DFT results

| crystal | space group | functional | result |
|---|---|---|---|
| CsCdScSe3 | Cmcm | r2SCAN+rVV10 | energy of formation -1.48 eV/atom |
| Tl2Ba2CaNi2O8 | I4/mmm | DFT-r2SCAN | density 7.40 g/cm³; energy above competing phases 116 meV/atom; cohesive energy 4.58 eV/atom; states at Fermi level 0.18 per eV per atom |